Relaxed structures from a DFT study of these cases:
- C on O's site with added H near the interface of amorphous SiO2 on amorphous InGaZnO4
- C on O's site near the interface of amorphous SiO2 on amorphous InGaZnO4

They can include metastable forms and reference structures, such as a clean host or a free molecule. Learned potentials proposed many of the starting structures, and made any amorphous part.

A periodic cell (CGa20HIn20O149Si35Zn20, charge +7), relaxed in r2SCAN:
246
Lattice="11 0 0 0 11 0 0 0 26.3236" pbc="T T T"
Si 9.156 9.9 0.03
Zn 0.847 5.573 0.073
O 7.538 9.959 0.06
O 6.667 1.784 0.377
O 2.158 2.127 0.431
O 9.962 6.769 0.366
O 9.782 0.319 0.542
O 4.623 3.582 0.472
Zn 8.652 2.016 0.57
O 2.119 7.152 0.607
O 2.086 10.212 0.613
Ga 6.117 0.066 0.663
In 5.437 5.572 1.026
In 0.758 0.773 1.113
C 9.773 7.539 1.329
O 9.656 8.838 1.254
H 2.702 7.146 1.407
O 6.602 7.404 1.408
Zn 2.912 3.54 1.578
O 1.086 4.508 1.683
O 8.915 3.291 2.001
Ga 2.536 9.435 2.26
O 3.767 8.16 2.392
O 6.021 10.572 2.379
Ga 10.633 3.633 2.48
O 3.883 5.298 2.48
O 9.679 7.083 2.546
Zn 5.657 8.745 2.74
O 0.193 1.822 2.768
O 6.513 4.77 2.803
In 7.49 6.51 3.15
O 3.061 10.981 3.196
Zn 7.465 2.984 3.325
O 5.601 2.458 3.371
O 0.971 9.349 3.405
Ga 4.774 4.056 3.62
O 2.825 3.295 3.713
Zn 1.679 5.003 3.7
In 4.981 0.618 3.907
Zn 3.998 6.872 3.857
O 10.762 4.677 3.99
O 5.861 7.364 4.268
In 10.307 8.198 4.314
O 8.17 1.268 4.374
In 10.288 1.082 4.473
Ga 2.049 10.397 4.629
O 2.474 6.308 4.898
O 8.579 6.804 4.925
O 5.901 10.122 5.005
O 9.701 10.049 5.116
Zn 7.726 10.427 5.053
Ga 2.475 2.349 5.279
O 1.238 0.846 5.415
O 4.744 4.758 5.36
O 7.46 3.901 5.531
In 9.426 4.793 5.529
O 2.953 9.086 5.511
O 3.974 1.36 5.688
O 10.007 2.653 5.891
Zn 6.885 6.96 5.978
O 0.139 7.333 5.998
Ga 1.936 7.77 6.326
Zn 4.783 9.322 6.328
In 7.981 2.006 6.401
O 1.998 3.738 6.438
Ga 3.193 5.218 6.352
Ga 5.837 4.114 6.703
O 7.978 10.944 7.12
Zn 9.962 10.303 7.183
O 6.061 2.31 7.33
O 6.272 8.288 7.252
O 2.978 6.714 7.426
Ga 4.503 1.202 7.542
O 9.438 5.462 7.492
Zn 10.809 2.58 7.584
O 6.644 5.582 7.609
Ga 10.258 7.167 7.665
O 4.148 10.384 7.799
O 4.138 4.293 7.88
O 1.337 8.858 7.868
O 9.216 8.65 7.957
In 1.942 10.783 8.043
Ga 7.509 9.408 8.059
O 10.882 0.668 8.199
O 2.756 1.676 8.155
O 8.583 2.754 8.355
Ga 2.471 3.467 8.392
Ga 8.024 4.601 8.612
Zn 5.757 7.118 8.762
O 0.664 3.653 8.893
O 0.39 6.659 9.018
Ga 6.75 2.013 9.319
In 2.34 7.457 9.369
O 5.125 1.134 9.451
Ga 10.819 5.066 9.719
O 4.331 8.143 9.667
Zn 9.72 1.368 9.753
O 6.604 3.803 9.768
Zn 4.819 4.518 9.77
O 6.933 9.529 9.791
O 8.997 5.161 10.096
In 4.805 10.109 10.065
O 2.486 10.599 10.098
O 3.162 3.404 10.243
O 7.888 1.147 10.529
O 3.499 5.93 10.502
O 6.303 6.52 10.593
In 2.996 1.476 10.809
Zn 0.868 9.893 10.859
O 10.265 10.802 10.997
In 8.408 9.784 11.242
O 1.551 8.219 11.349
O 0.6 5.237 11.382
Ga 7.937 6.078 11.365
Ga 4.718 7 11.448
O 10.042 2.571 11.476
Zn 2.466 4.646 11.55
O 8.975 7.579 11.75
O 4.316 0.413 12.004
In 8.014 2.817 11.969
O 1.57 1.65 12.335
O 4.677 8.677 12.252
O 6.02 2.461 12.441
Ga 10.789 1.177 12.515
In 0.147 7.041 12.485
O 7.52 4.76 12.561
Zn 10.92 4.005 12.742
O 4.365 5.725 13.048
Si 5.09 1.295 13.145
O 7.561 9.645 13.103
In 2.747 8.894 13.202
O 2.18 4.35 13.509
O 9.878 0.016 13.632
O 10.174 5.556 13.649
In 5.76 4.191 13.705
O 2.074 6.96 13.653
Zn 8.492 7.976 13.756
Ga 5.752 9.24 13.762
O 1.32 10.224 13.79
O 10.397 8.412 13.883
O 5.864 0.19 14.026
O 4.183 2.352 13.989
Si 2.999 5.69 14.037
O 8.289 2.145 14.064
O 10.875 2.57 14.088
Zn 7.831 0.26 14.311
In 2.127 2.317 14.32
O 6.574 7.615 14.32
Si 10.843 9.892 14.362
O 4.105 9.147 14.76
Si 9.524 2.561 15.066
Si 9.772 5.506 15.231
O 6.336 5.091 15.375
O 8.572 6.603 15.423
O 9.231 4.038 15.603
O 3.469 5.597 15.553
Si 6.903 6.563 15.559
O 10.476 10.018 15.927
O 0.082 5.804 16.1
O 1.877 1.941 16.229
O 9.765 1.54 16.274
Si 4.033 9.579 16.352
O 7.934 10.79 16.425
O 5.443 10.333 16.509
O 2.74 10.474 16.639
Si 9.547 0.018 16.795
O 4.346 3.583 16.936
O 6.501 7.222 16.955
Si 3.58 4.997 17.08
Si 2.394 0.917 17.346
O 6.251 1.686 17.335
O 4.088 8.277 17.27
Si 6.559 0.099 17.35
O 2.056 4.867 17.611
Si 0.583 5.551 17.622
Si 4.933 2.451 17.939
Si 5.223 7.34 17.951
O 3.756 1.361 18.117
O 4.471 5.914 18.07
O 0.65 7.025 18.275
O 9.816 10.775 18.341
O 10.525 4.602 18.405
O 1.24 0.757 18.45
O 6.667 10.487 18.829
Si 10.835 0.706 19.223
O 10.021 2.103 19.268
O 5.377 3.114 19.341
O 5.84 7.977 19.311
O 2.678 8.097 19.634
Si 10.296 3.63 19.677
Si 1.211 7.417 19.726
Si 6.005 9.488 19.928
O 4.489 9.902 20.339
O 3.129 4.03 20.364
O 0.236 8.464 20.477
O 0.63 3.544 20.569
Si 4.703 3.825 20.611
O 9.081 4.185 20.631
O 1.354 6.062 20.591
O 0.116 0.092 20.683
O 5.306 5.314 20.859
Si 3.403 8.838 20.88
Si 1.762 4.571 21
O 6.869 9.57 21.282
Si 0.662 9.744 21.381
O 2.259 9.667 21.679
O 4.084 7.646 21.788
O 4.905 2.907 21.939
Si 5.023 6.36 22.049
Si 8.77 3.89 22.174
O 7.476 2.987 22.421
O 6.482 6.865 22.503
O 1.86 4.589 22.623
O 6.132 0.706 22.745
O 8.965 7.918 22.849
O 10.959 9.664 22.832
Si 6.838 10.248 22.762
Si 6.078 2.3 22.858
O 10.077 3.237 22.883
O 8.537 5.281 23.09
Si 7.885 6.8 23.221
O 8.415 10.496 23.154
O 4.339 5.469 23.274
Si 9.513 9.35 23.401
Si 2.943 4.827 23.753
O 6.151 9.291 23.854
O 5.747 2.696 24.417
Si 10.481 3.163 24.428
O 2.994 3.408 24.575
O 0.67 2.091 24.679
O 2.861 0.593 24.798
O 2.36 6 24.802
O 7.678 6.841 24.868
O 2.908 8.775 24.934
O 9.746 9.269 25.031
Si 2.245 2.085 25.107
O 10.769 4.676 25.076
O 9.103 2.87 25.259
In 8.68 5.061 25.406
Si 3.068 7.28 25.539
In 6.286 8.292 25.594
Si 3.183 10.234 25.628
O 4.617 6.973 25.889
Si 5.925 3.083 25.955
O 6.872 4.422 26.168
O 4.702 10.174 26.203

A periodic cell (CGa20HIn20O149Si35Zn20, charge +7), relaxed in r2SCAN:
246
Lattice="11 0 0 0 11 0 0 0 26.3236" pbc="T T T"
O 7.359 9.675 0.009
Zn 0.771 5.66 0.099
Si 9.01 9.84 0.064
O 6.644 1.756 0.334
O 2.28 2.216 0.422
O 4.659 3.646 0.385
O 9.834 6.669 0.403
Zn 8.723 1.942 0.539
Ga 6.13 0.011 0.642
O 9.45 0.214 0.692
O 1.978 7.293 0.653
O 2.185 10.136 0.688
In 5.484 5.578 1
H 7.155 8.051 1.17
O 9.458 8.715 1.292
Zn 2.922 3.81 1.363
C 9.652 7.443 1.378
O 1.054 4.531 1.669
O 6.672 7.411 1.718
In 1.69 0.854 1.8
Ga 2.25 8.654 1.913
O 8.904 3.271 1.984
Ga 10.62 3.591 2.444
O 3.892 5.269 2.444
O 6.044 10.582 2.372
O 9.645 6.972 2.591
O 6.48 4.733 2.744
O 3.808 8.316 2.714
O 0.185 1.801 2.772
Zn 5.63 8.85 3.129
O 3.037 0.165 3.212
O 5.631 2.432 3.339
Zn 7.485 2.902 3.261
O 1.003 9.09 3.299
In 7.486 6.334 3.379
Ga 4.721 3.977 3.582
O 2.812 3.206 3.681
Zn 1.661 4.903 3.707
In 5.007 0.617 3.9
Zn 3.989 6.794 3.871
O 10.748 4.616 3.984
In 10.301 8.098 4.332
In 10.297 0.998 4.448
O 8.174 1.216 4.401
O 5.857 7.223 4.433
Ga 2.116 10.168 4.441
O 2.466 6.192 4.91
O 5.896 9.993 4.916
O 8.628 6.747 5.046
O 9.716 9.969 5.084
Zn 7.734 10.382 5.056
Ga 2.493 2.197 5.226
O 1.283 0.646 5.317
O 4.72 4.629 5.344
O 7.5 3.877 5.535
O 2.964 9.007 5.539
In 9.493 4.71 5.58
O 4.048 1.332 5.699
O 10.046 2.569 5.894
O 0.155 7.257 6.017
Zn 6.918 6.868 6.106
Ga 3.174 5.095 6.345
Ga 1.952 7.676 6.343
Zn 4.807 9.244 6.329
In 8.027 1.968 6.422
O 1.979 3.575 6.428
Ga 5.856 4.052 6.678
O 7.988 10.88 7.086
Zn 9.995 10.253 7.152
O 6.097 2.271 7.328
O 6.294 8.258 7.295
Zn 0.084 2.486 7.449
O 2.966 6.593 7.434
O 9.453 5.392 7.536
Ga 4.54 1.167 7.552
O 6.64 5.509 7.643
Ga 10.27 7.113 7.684
O 4.193 10.341 7.773
O 4.147 4.216 7.876
O 9.244 8.611 7.949
O 1.371 8.775 7.885
In 2.004 10.697 7.978
O 10.947 0.615 8.135
Ga 7.542 9.373 8.085
O 2.782 1.612 8.176
O 8.555 2.674 8.405
Ga 2.515 3.407 8.432
Ga 8.029 4.541 8.65
Zn 5.768 7.089 8.796
O 0.693 3.585 8.893
O 0.398 6.597 9.029
Ga 6.782 1.967 9.334
O 5.165 1.081 9.443
In 2.352 7.389 9.375
Zn 9.757 1.434 9.696
Ga 10.83 4.997 9.719
O 4.331 8.106 9.659
O 6.618 3.754 9.81
Zn 4.841 4.481 9.779
O 6.953 9.517 9.804
O 9.008 5.114 10.124
In 4.814 10.066 10.077
O 2.516 10.55 10.067
O 3.193 3.363 10.264
O 3.527 5.889 10.511
O 7.916 1.112 10.572
O 6.32 6.501 10.609
In 2.981 1.427 10.791
Zn 0.855 9.864 10.761
O 10.308 10.852 10.942
In 8.409 9.918 11.244
O 1.546 8.22 11.321
O 0.623 5.22 11.374
Ga 7.965 6.087 11.378
O 10.047 2.596 11.454
Ga 4.731 6.979 11.467
Zn 2.48 4.612 11.561
O 9.004 7.581 11.743
O 4.315 0.418 12.004
In 8.02 2.84 11.962
O 4.679 8.69 12.223
O 1.58 1.675 12.322
O 6.021 2.483 12.433
Ga 10.805 1.193 12.477
In 0.144 7.054 12.455
O 7.537 4.775 12.581
Zn 10.92 4.022 12.74
Si 5.093 1.313 13.132
O 4.39 5.746 13.053
O 7.575 9.662 13.092
In 2.735 8.929 13.172
O 2.209 4.37 13.521
O 9.879 0.032 13.585
O 10.199 5.581 13.646
O 2.088 6.984 13.612
In 5.778 4.2 13.716
Zn 8.505 7.998 13.72
Ga 5.753 9.263 13.737
O 1.327 10.261 13.808
O 10.416 8.434 13.874
O 5.887 0.209 13.992
O 4.192 2.358 13.996
Si 3.013 5.725 14.026
O 8.295 2.179 14.062
O 10.883 2.588 14.07
Zn 7.844 0.287 14.299
In 2.133 2.333 14.314
O 6.565 7.634 14.281
Si 10.841 9.919 14.35
O 4.098 9.189 14.732
Si 9.536 2.601 15.054
Si 9.782 5.553 15.223
O 6.336 5.123 15.38
O 8.568 6.639 15.391
O 3.474 5.681 15.547
Si 6.9 6.601 15.532
O 9.256 4.08 15.595
O 10.443 10.063 15.91
O 0.071 5.89 16.106
O 1.871 2.007 16.232
O 9.782 1.59 16.268
Si 4.027 9.65 16.318
O 5.421 10.436 16.446
O 7.924 10.868 16.411
O 2.732 10.539 16.619
Si 9.54 0.076 16.791
O 4.322 3.651 16.924
O 6.5 7.286 16.918
Si 3.576 5.075 17.068
Si 6.532 0.189 17.305
Si 2.389 0.976 17.341
O 6.237 1.778 17.321
O 4.102 8.365 17.26
O 2.057 4.96 17.605
Si 0.587 5.647 17.625
Si 4.915 2.53 17.932
Si 5.231 7.408 17.922
O 3.752 1.423 18.113
O 4.478 5.986 18.055
O 0.657 7.121 18.278
O 9.809 10.86 18.342
O 10.55 4.689 18.417
O 1.241 0.808 18.451
O 6.607 10.56 18.771
Si 10.835 0.787 19.226
O 10.048 2.2 19.278
O 5.339 3.214 19.333
O 5.85 8.033 19.284
Si 10.328 3.725 19.693
Si 1.192 7.521 19.737
O 2.67 8.186 19.659
Si 6.019 9.543 19.886
O 3.115 4.214 20.36
O 4.529 9.932 20.413
O 0.215 8.577 20.473
O 0.646 3.643 20.613
Si 4.679 3.947 20.597
O 9.116 4.313 20.631
O 1.29 6.178 20.627
O 0.109 0.191 20.695
O 5.329 5.414 20.883
Si 3.39 8.907 20.921
Si 1.75 4.704 21.041
O 7.008 9.66 21.152
Si 0.637 9.839 21.402
O 2.239 9.747 21.703
O 4.021 7.683 21.828
O 4.844 3.043 21.937
Si 4.995 6.427 22.082
Si 8.781 4.017 22.166
O 6.236 0.889 22.437
O 7.426 3.209 22.357
O 6.431 7.002 22.56
Si 6.837 10.407 22.582
O 1.883 4.737 22.664
Si 6.077 2.435 22.774
O 10.906 9.76 22.843
O 10.043 3.314 22.895
O 8.93 8 22.865
O 8.544 5.396 23.109
Si 7.86 6.883 23.245
O 8.335 10.534 23.236
O 4.357 5.538 23.336
Si 9.48 9.419 23.45
O 5.845 9.587 23.542
Si 2.977 4.833 23.807
O 5.791 2.688 24.365
Si 10.472 3.238 24.44
O 3.023 3.359 24.511
O 0.667 2.184 24.668
O 2.774 0.563 24.827
O 7.558 6.952 24.878
O 2.927 8.736 24.941
O 10.762 4.769 25.043
O 2.443 5.912 24.99
Si 2.218 2.081 25.103
In 5.982 8.443 25.122
O 9.703 9.28 25.07
O 9.106 2.953 25.287
In 8.674 5.134 25.406
Si 3.154 10.212 25.634
Si 3.011 7.285 25.685
Si 5.962 3.075 25.906
O 4.609 7.081 26.033
O 6.888 4.445 26.127
O 4.721 10.183 26.085

A periodic cell (CGa20HIn20O149Si35Zn20, charge +7), relaxed in r2SCAN:
246
Lattice="11 0 0 0 11 0 0 0 26.3236" pbc="T T T"
Zn 0.896 5.639 0.043
Si 9.268 9.899 0.088
O 7.646 10.012 0.152
O 9.961 6.713 0.387
O 6.806 1.841 0.453
Zn 8.896 1.811 0.497
O 2.126 2.181 0.486
O 4.674 3.521 0.509
O 10.021 0.231 0.61
O 1.991 7.355 0.599
O 2.183 10.143 0.611
Ga 6.205 0.117 0.685
In 5.441 5.565 0.965
O 6.697 7.322 1.259
O 9.72 8.777 1.282
C 9.786 7.484 1.365
In 1.193 0.707 1.575
Zn 2.922 3.622 1.565
O 8.977 3.556 1.563
O 1.112 4.62 1.686
Ga 2.202 8.713 1.865
Ga 10.626 3.731 2.368
O 3.927 5.334 2.444
O 6.012 10.72 2.41
O 9.674 7.02 2.561
O 0.002 1.923 2.716
O 6.575 4.787 2.743
O 3.753 8.457 2.695
Zn 7.426 2.988 3.002
O 2.785 0.349 3.063
In 7.415 6.603 3.111
Zn 5.538 9.03 3.16
O 0.912 9.219 3.213
O 5.574 2.533 3.345
Ga 4.763 4.118 3.623
O 2.776 3.357 3.693
Zn 1.593 5.033 3.713
In 4.757 0.757 3.789
Zn 3.936 6.881 3.775
O 10.662 4.684 3.942
O 8.132 1.45 4.211
O 5.821 7.392 4.27
In 10.204 8.254 4.295
Ga 2.009 10.331 4.359
In 10.245 1.194 4.483
O 2.4 6.365 4.857
O 8.519 6.903 4.888
O 5.76 10.212 4.893
Zn 7.605 10.61 4.896
O 9.59 10.143 4.995
Ga 2.374 2.342 5.225
O 1.181 0.772 5.316
O 4.687 4.858 5.33
In 9.363 4.883 5.507
O 2.86 9.203 5.497
O 3.918 1.431 5.644
O 7.382 4.085 5.586
O 9.922 2.725 5.891
Zn 6.846 7.011 5.984
O 0.084 7.438 5.977
In 7.855 2.143 6.279
Ga 3.104 5.26 6.301
Ga 1.889 7.84 6.293
Zn 4.713 9.406 6.295
O 1.919 3.772 6.363
Ga 5.753 4.228 6.707
O 7.88 0.046 6.966
Zn 9.865 10.424 7.062
O 6.223 8.4 7.205
O 5.979 2.405 7.266
O 2.91 6.758 7.388
Ga 4.448 1.286 7.501
O 9.361 5.605 7.458
O 6.548 5.719 7.611
Zn 10.538 2.645 7.676
Ga 10.231 7.283 7.662
O 4.032 4.331 7.826
O 4.124 10.458 7.773
O 9.179 8.777 7.906
O 1.314 8.888 7.874
Ga 7.465 9.528 7.982
In 1.88 10.827 7.958
O 2.683 1.712 8.078
O 10.787 0.706 8.184
O 8.473 2.881 8.247
Ga 2.353 3.489 8.311
Ga 7.956 4.713 8.557
O 0.573 3.727 8.839
Zn 5.752 7.226 8.766
O 0.33 6.743 9.038
Ga 6.732 2.135 9.259
In 2.323 7.504 9.348
O 5.103 1.231 9.395
O 6.512 3.921 9.69
Zn 4.713 4.54 9.698
Ga 10.777 5.133 9.712
O 4.312 8.208 9.67
O 6.936 9.61 9.739
Zn 9.724 1.243 9.812
In 4.791 10.193 9.982
O 2.437 10.654 10.028
O 8.956 5.163 10.068
O 3.06 3.422 10.184
O 7.88 1.271 10.442
O 3.488 5.965 10.479
O 6.332 6.642 10.613
In 2.968 1.501 10.794
Zn 0.883 9.892 10.84
O 10.22 10.705 11.03
In 8.411 9.596 11.22
O 0.577 5.235 11.372
Ga 7.914 6.046 11.362
Ga 4.714 7.011 11.441
O 1.563 8.225 11.375
O 10.087 2.506 11.505
Zn 2.452 4.671 11.524
O 8.995 7.524 11.762
O 4.341 0.411 11.924
In 8.057 2.782 11.985
O 4.659 8.643 12.299
O 1.59 1.547 12.369
O 6.059 2.427 12.439
O 7.526 4.722 12.548
In 0.168 7.017 12.504
Ga 10.801 1.127 12.573
Zn 10.96 3.97 12.755
O 4.358 5.668 13.023
Si 5.109 1.257 13.1
O 7.579 9.594 13.1
In 2.755 8.855 13.254
O 2.172 4.3 13.484
In 5.764 4.154 13.687
O 10.207 5.514 13.672
O 2.086 6.91 13.666
O 9.902 10.97 13.689
Zn 8.513 7.937 13.795
Ga 5.766 9.189 13.767
O 4.189 2.308 13.941
O 10.412 8.369 13.911
O 1.346 10.177 13.884
O 5.868 0.145 13.988
Si 3.005 5.629 14.028
O 8.322 2.1 14.085
O 10.906 2.527 14.112
Zn 7.84 0.216 14.311
In 2.149 2.258 14.339
O 6.599 7.565 14.325
Si 10.86 9.841 14.417
O 4.141 9.1 14.803
Si 9.556 2.513 15.094
Si 9.805 5.463 15.253
O 6.354 5.039 15.364
O 8.592 6.549 15.439
O 3.489 5.513 15.54
O 9.27 3.992 15.629
Si 6.922 6.508 15.562
O 10.476 9.948 15.978
O 0.108 5.779 16.128
O 9.809 1.49 16.299
O 1.929 1.922 16.263
Si 4.077 9.56 16.384
O 5.471 10.346 16.53
O 7.955 10.772 16.464
O 2.783 10.454 16.661
Si 9.569 10.976 16.837
O 4.394 3.536 16.96
O 6.519 7.173 16.955
Si 3.613 4.943 17.081
O 4.137 8.275 17.326
Si 6.591 0.07 17.405
Si 2.436 0.889 17.378
O 6.294 1.659 17.451
O 2.092 4.814 17.619
Si 0.624 5.508 17.644
Si 4.961 2.433 18.007
Si 5.256 7.295 17.969
O 4.491 5.877 18.067
O 3.783 1.341 18.173
O 0.712 6.972 18.317
O 10.568 4.557 18.419
O 9.848 10.727 18.382
O 1.283 0.687 18.473
O 6.709 10.41 18.864
Si 10.883 0.65 19.255
O 10.092 2.054 19.272
O 5.892 7.898 19.335
O 5.359 3.144 19.399
Si 10.349 3.578 19.688
O 2.734 7.991 19.715
Si 1.237 7.375 19.777
Si 6.048 9.405 19.956
O 4.533 9.832 20.359
O 3.182 4.145 20.516
O 0.277 8.469 20.477
O 0.692 3.516 20.578
O 9.095 4.085 20.605
O 0.168 0.069 20.731
Si 4.749 3.841 20.707
O 1.288 6.053 20.7
Si 3.458 8.776 20.933
O 5.439 5.292 21.007
Si 1.755 4.576 21.098
O 6.899 9.443 21.325
Si 0.717 9.716 21.417
O 2.312 9.619 21.715
O 4.177 7.625 21.867
O 4.934 2.859 21.989
Si 8.79 3.819 22.157
Si 5.067 6.321 22.192
O 7.507 2.903 22.449
O 6.165 0.618 22.704
O 1.797 4.579 22.73
O 10.126 3.201 22.843
Si 6.91 10.186 22.775
Si 6.111 2.211 22.878
O 6.465 6.786 22.861
O 8.996 7.87 22.871
O 0.018 9.596 22.876
O 8.582 5.222 22.988
O 8.495 10.474 23.109
Si 7.995 6.681 23.24
O 4.293 5.433 23.346
Si 9.554 9.31 23.407
Si 2.9 4.821 23.844
O 6.315 9.253 23.939
Si 10.508 3.108 24.388
O 5.76 2.509 24.458
O 0.73 2.074 24.603
O 3 3.429 24.68
O 2.949 0.635 24.881
O 2.341 6.016 24.898
O 3.009 8.811 24.908
O 8.009 6.786 24.973
O 9.698 9.162 25.057
Si 2.241 2.086 25.173
O 9.126 2.715 25.174
O 10.761 4.581 25.165
H 8.777 7.344 25.212
Si 3.015 7.346 25.616
In 6.228 8.362 25.72
Si 3.266 10.248 25.652
Si 5.954 3.037 25.95
In 8.797 4.752 25.932
O 4.57 7.005 25.943
O 6.795 4.46 25.984
O 4.821 10.191 26.182

A periodic cell (CGa20In20O149Si35Zn20, charge +6), relaxed in HSE06:
245
Lattice="11 0 0 0 11 0 0 0 26.3236" pbc="T T T"
Zn 0.81 5.744 0.054
Si 9.258 10.021 0.081
O 7.628 10.076 0.082
O 9.899 6.827 0.336
O 6.76 1.894 0.443
O 2.167 2.21 0.447
O 4.663 3.642 0.513
Ga 6.182 0.169 0.603
Zn 8.852 1.985 0.571
O 1.986 7.4 0.584
O 2.188 10.188 0.6
O 9.962 0.353 0.659
In 5.415 5.673 0.996
C 9.727 7.584 1.308
O 9.674 8.873 1.262
O 6.556 7.534 1.423
Zn 2.891 3.703 1.498
In 1.246 0.769 1.572
O 1.074 4.638 1.642
Ga 2.211 8.749 1.849
O 8.943 3.416 1.904
O 5.97 10.734 2.314
Ga 10.638 3.748 2.438
O 3.867 5.408 2.457
O 9.61 7.109 2.507
O 6.482 4.877 2.736
O 3.724 8.506 2.741
O 0.168 1.967 2.804
Zn 5.616 8.927 2.809
O 2.816 0.371 3.06
Zn 7.44 3.077 3.119
In 7.447 6.601 3.124
O 0.94 9.217 3.22
O 5.608 2.566 3.43
Ga 4.726 4.137 3.569
In 4.82 0.74 3.746
O 2.805 3.381 3.659
Zn 1.687 5.096 3.656
Zn 3.997 6.947 3.834
O 10.764 4.799 3.951
O 8.183 1.369 4.262
O 5.878 7.452 4.27
In 10.258 8.244 4.273
Ga 2.049 10.341 4.345
In 10.275 1.17 4.46
O 5.827 10.241 4.839
O 2.447 6.393 4.897
O 8.591 6.921 4.869
Zn 7.662 10.566 4.92
O 9.657 10.112 5.018
Ga 2.387 2.341 5.167
O 1.201 0.765 5.316
O 4.689 4.89 5.291
O 7.506 4.098 5.398
In 9.461 4.905 5.487
O 2.876 9.243 5.527
O 3.907 1.399 5.593
O 9.976 2.735 5.861
Zn 6.923 7.133 5.928
O 0.133 7.49 5.995
In 7.906 2.145 6.214
Zn 4.771 9.487 6.218
O 1.949 3.75 6.341
Ga 3.133 5.247 6.321
Ga 1.949 7.843 6.287
Ga 5.905 4.282 6.494
O 7.963 0.067 7.004
O 6.01 2.515 7.053
Zn 9.932 10.412 7.055
O 6.305 8.475 7.198
Ga 4.512 1.375 7.409
O 9.402 5.635 7.426
O 2.973 6.778 7.4
O 6.608 5.731 7.491
Zn 10.574 2.614 7.648
Ga 10.294 7.289 7.67
O 4.18 10.52 7.726
O 3.993 4.33 7.835
O 1.387 8.898 7.905
In 1.957 10.839 7.938
O 9.25 8.778 7.963
Ga 7.555 9.565 8.015
O 2.76 1.714 8.1
O 10.836 0.702 8.21
O 8.467 2.931 8.158
Ga 2.373 3.472 8.305
Ga 8.015 4.766 8.499
Zn 5.775 7.225 8.614
O 0.602 3.699 8.835
O 0.386 6.714 9.045
O 5.322 1.302 9.187
Ga 6.895 2.23 9.197
In 2.35 7.523 9.325
O 6.573 4.005 9.629
Zn 4.736 4.488 9.633
O 4.379 8.329 9.606
Ga 10.872 5.103 9.753
O 7.021 9.687 9.766
In 4.893 10.345 9.815
Zn 9.809 1.158 9.864
O 9.034 5.139 10.038
O 2.44 10.687 10.008
O 3.089 3.406 10.266
O 7.979 1.393 10.434
O 3.615 6.036 10.416
O 6.45 6.756 10.484
In 2.885 1.498 10.874
Zn 0.963 9.881 10.907
Ga 4.806 7.249 11.146
O 10.223 10.609 11.084
Ga 7.932 5.991 11.287
In 8.451 9.457 11.254
O 0.704 5.186 11.401
O 1.572 8.173 11.443
O 10.165 2.445 11.589
Zn 2.65 4.77 11.594
O 4.479 0.425 11.708
O 9.024 7.432 11.784
In 8.126 2.771 12.029
O 1.574 1.228 12.445
O 4.609 8.496 12.418
O 6.133 2.376 12.519
O 7.477 4.7 12.479
In 0.145 6.921 12.526
Ga 10.752 1.005 12.643
Zn 0.103 3.873 12.819
Si 5.134 1.173 13.01
O 4.112 5.283 13.053
O 7.562 9.454 13.107
In 2.71 8.624 13.372
In 5.738 4.113 13.635
O 1.976 4.085 13.692
O 10.178 5.381 13.663
O 2.008 6.704 13.723
O 9.901 10.804 13.746
O 4.094 2.124 13.792
Zn 8.482 7.823 13.846
Ga 5.736 9.095 13.813
O 5.851 0.039 13.901
O 10.384 8.218 13.984
O 8.36 1.974 14.076
Si 2.861 5.389 14.149
O 1.347 9.964 14.063
O 10.917 2.349 14.157
Zn 7.824 0.104 14.293
In 2.131 2.025 14.383
O 6.572 7.519 14.464
Si 10.835 9.68 14.51
O 4.104 9.059 14.851
Si 9.568 2.385 15.108
Si 9.791 5.336 15.244
O 6.308 4.949 15.332
O 8.568 6.404 15.439
O 9.271 3.866 15.627
O 3.421 5.444 15.635
Si 6.908 6.386 15.621
O 0.075 5.675 16.134
O 10.39 9.81 16.056
O 9.805 1.389 16.331
O 1.972 1.788 16.31
Si 4.072 9.51 16.43
O 5.413 10.392 16.488
O 7.909 10.733 16.465
O 2.755 10.321 16.823
Si 9.517 10.894 16.875
O 4.323 3.486 17.063
O 6.577 6.948 17.075
Si 3.548 4.894 17.175
O 4.271 8.222 17.334
Si 6.547 0.053 17.391
Si 2.417 0.79 17.47
O 6.258 1.637 17.477
O 2.026 4.786 17.705
Si 0.559 5.479 17.67
Si 5.3 7.202 18.039
Si 4.919 2.369 18.072
O 4.433 5.842 18.139
O 3.764 1.258 18.251
O 0.631 6.973 18.274
O 9.778 10.73 18.43
O 1.219 0.679 18.526
O 10.494 4.559 18.465
O 6.669 10.345 18.814
Si 10.81 0.664 19.293
O 10.032 2.076 19.337
O 5.914 7.853 19.393
O 5.342 3.049 19.465
O 2.665 8.06 19.613
Si 1.198 7.389 19.718
Si 10.273 3.607 19.751
Si 6.034 9.39 19.959
O 4.511 9.809 20.319
O 3.097 3.987 20.476
O 0.234 8.448 20.459
O 1.344 6.048 20.595
O 0.597 3.56 20.659
Si 4.669 3.776 20.723
O 9.034 4.172 20.657
O 0.087 0.058 20.752
O 5.284 5.261 20.938
Si 3.396 8.786 20.863
Si 1.737 4.58 21.081
O 6.894 9.574 21.295
Si 0.666 9.7 21.4
O 2.269 9.643 21.644
O 4.052 7.599 21.78
O 4.874 2.867 22.047
Si 5.014 6.346 22.095
Si 8.73 3.931 22.213
O 7.444 3.022 22.466
O 6.469 6.885 22.497
O 1.848 4.689 22.697
O 6.185 0.701 22.788
Si 6.916 10.256 22.773
Si 6.085 2.289 22.936
O 10.052 3.304 22.897
O 8.959 7.937 22.919
O 0.01 9.572 22.86
O 8.496 5.324 23.11
O 8.499 10.527 23.1
O 4.339 5.503 23.345
Si 7.848 6.845 23.269
Si 9.55 9.362 23.443
Si 2.937 4.885 23.835
O 6.297 9.271 23.868
Si 10.487 3.238 24.434
O 5.769 2.667 24.494
O 0.696 2.195 24.625
O 3.003 3.463 24.625
O 2.871 0.663 24.823
O 2.38 6.049 24.903
O 7.63 6.868 24.901
O 2.973 8.848 24.887
Si 2.227 2.136 25.136
O 10.748 4.753 25.079
O 9.783 9.364 25.062
O 9.118 2.923 25.262
In 8.678 5.1 25.433
Si 3.019 7.393 25.61
Si 3.238 10.292 25.61
In 6.309 8.38 25.665
Si 5.971 3.143 26.006
O 4.574 7.097 25.968
O 6.856 4.519 26.148
O 4.795 10.268 26.095
